Simulation summary

monoclinic ZrGeSi₂O₈ (space group C2/m), under an applied pressure of 4 GPa by MS2 -> directionally averaged hole effective mass (harmonic mean) 1.489 m0
Sr2TiSnO6 (space group Fm-3m), +2% biaxial strain in the (001) plane by PBEsol (remark: doubtful) -> directionally averaged hole effective mass (harmonic mean) 1.118 m0
tetragonal LuYAl₂O₆ (space group P4/mmm) by optB88-vdW -> directionally averaged hole effective mass (harmonic mean) 0.753 m0
orthorhombic GaAl₂N₃ (space group Immm), +0.8% [100] uniaxial strain by r2SCAN (remark: doubtful) -> directionally averaged hole effective mass (harmonic mean) 0.741 m0